Computed values

[PBEsol] bulk diffusion of Ge in Ru (remark: the same calculation in r2SCAN missed its lab check): relative energy of substitutional Ge, referenced to the most stable Ge state there = 0.00 eV, energy of the Ge_Ru–V_Ru pair relative to the most stable Ge state there = 2.60 eV